Computed values

At the r2SCAN level, a (103) slab of Rh₂DySi₂ (P4/nmm, No. 129) shows a surface energy γ of 1.70 J m-2. According to r2SCAN, Ca2PdGe3 (P6/mmm) has a K0 of 66 GPa.